Computed values

Calculations on HoOH (F-43m) with MACE-MPA-0 (machine-learned potential) yield an isotropic aggregate VP of 5.229 km/s, a transverse sound velocity vt of the polycrystalline aggregate of 2.893 km/s and a θD from elastic constants of 422.5 K.

With PBEsol, we obtain for Co₃Pt (I4/mmm, no. 139) an isotropic aggregate VP of 5.422 km/s, a transverse sound velocity vt of the polycrystalline aggregate of 2.874 km/s and a θD from elastic constants of 420.9 K.